Calculated properties

tetragonal V2MoO6 [P42/mnm] / PET-OMat-S (machine-learned potential) (remark: doubtful: it relaxed to a cell whose proportions differ from the given one's by over 8%) / frequency of the lowest Γ-point optical mode (negative values denote imaginary frequencies) 137.3 1/cm
tetragonal Fe2Ge [I4/mmm] / PBEsol / frequency of the lowest Γ-point optical mode (negative values denote imaginary frequencies) 157.3 1/cm
monoclinic MgIrO4 [P21/c] / MACE-MPA-0 (machine-learned potential) / frequency of the lowest Γ-point optical mode (negative values denote imaginary frequencies) 106.4 1/cm
cubic Mn2FeGa [Fm-3m] / MACE-MPA-0 (machine-learned potential) / frequency of the lowest Γ-point optical mode (negative values denote imaginary frequencies) 186.0 1/cm
BaPtGa [P213] / PET-OMat-S (machine-learned potential) / frequency of the lowest Γ-point optical mode (negative values denote imaginary frequencies) 38.02 1/cm
trigonal Hf3NbAl2 [P-3m1] / PBEsol / frequency of the lowest Γ-point optical mode (negative values denote imaginary frequencies) 58.52 1/cm
Sr3Pd2Ge4 [C2/m] / MACE-MPA-0 (machine-learned potential) / frequency of the lowest Γ-point optical mode (negative values denote imaginary frequencies) 51.37 1/cm
hexagonal lutetium scandium oxide (LuScO3) [P63/mmc] / PBEsol / frequency of the lowest Γ-point optical mode (negative values denote imaginary frequencies) 64.87 1/cm / average ε_∞ 4.382 / direction-averaged n(0) 2.093 / optical birefringence (extraordinary minus ordinary) 0.009
VPt8 [I4/mmm] / MEAM (force field) / frequency of the lowest Γ-point optical mode (negative values denote imaginary frequencies) 103.5 1/cm
Ga2Al3AsSb4 [Cm] / PET-OMat-S (machine-learned potential) / frequency of the lowest Γ-point optical mode (negative values denote imaginary frequencies) 48.61 1/cm
tetragonal TaAu5 [P4/mmm] / PBEsol / frequency of the lowest Γ-point optical mode (negative values denote imaginary frequencies) 41.34 1/cm
monoclinic Ta4W3 [Cm] / PET-OMAD-S (machine-learned potential) / frequency of the lowest Γ-point optical mode (negative values denote imaginary frequencies) 98.39 1/cm
orthorhombic Zr2Pd2Au [Cmcm] / PET-OMat-S (machine-learned potential) / frequency of the lowest Γ-point optical mode (negative values denote imaginary frequencies) 30.33 1/cm
orthorhombic NbW2Mo4 [Fmmm] / PET-OMat-S (machine-learned potential) / frequency of the lowest Γ-point optical mode (negative values denote imaginary frequencies) 60.12 1/cm
orthorhombic Ag3AuS2 [Ibam] / PET-OMAD-S (machine-learned potential) (remark: doubtful: it relaxed to a cell whose proportions differ from the given one's by over 8%) / frequency of the lowest Γ-point optical mode (negative values denote imaginary frequencies) 20.73 1/cm
hexagonal Ca3Sn [P63/mmc] / PET-MAD-S 1.6 (machine-learned potential) / frequency of the lowest Γ-point optical mode (negative values denote imaginary frequencies) -36.10 1/cm